Within HSE06-D3(BJ)//r2SCAN+rVV10, a neutral N atom on As's site in clean GaAs(111)B-(2×2) surface (1.66 nm² supercell) (remark: r2SCAN+rVV10 missed its lab check) is found to have a segregation energy from the fifth atomic layer to an adatom's place (negative if favourable) of 0.37 eV, an E_seg (atomic layer 5 → adatom-bearing site in layer 1, negative = favorable) of 0.04 eV, a segregation energy E(threefold top-layer site) − E(atomic layer 5) of -0.27 eV and a total-energy difference E_3 − E_5 for segregation from the fifth to the third atomic layer of -0.49 eV. Within RPBE//r2SCAN+rVV10, a neutral Y atom on Al's site in clean AlN(0001)-2×2 with Al adatoms (1.00 nm² cell) (remark: r2SCAN+rVV10 missed its lab check; includes a rearrangement of the surface) is found to have a segregation energy from the fifth atomic layer to an adatom's place (negative if favourable) of -0.73 eV, a segregation energy from the fifth atomic layer to the top atomic layer (a site that bears an adatom) (negative if favourable) of -1.37 eV, a segregation energy from the fifth atomic layer to the top atomic layer (a threefold site) (negative if favourable) of -2.94 eV and a segregation energy to the third atomic layer referenced to the fifth, negative if favourable of -0.16 eV.